Calculated properties

r2SCAN predicts that Nb$_2$Ru (I4/mcm) (remark: without LO-TO splitting) has an ω$_{max}$(Γ) of 266 cm-1.

DD-r²SCANH predicts that In4AlGaP4Sb2 (P1) has a computed E$_{gap}$ of 0.97 eV.